## monoclinic hafnium(IV) oxide, Al_Hf–In_Hf center, charge -1, spin 1/2, about C1 symmetry, nucleus: Hf with 7 O at 2.03 to 2.28 Å, 3.68 Å from the atom with the most spin
HSE06 results
remark: this charge is never the stable one; the isotropic part lacks core polarization
¹⁷⁷Hf principal hyperfine coupling constant (smallest in magnitude): -1.82 MHz
¹⁷⁷Hf HFC principal value Aii (second largest in magnitude): -4.50 MHz
hafnium-177 hyperfine interaction tensor eigenvalue farthest from zero: -4.84 MHz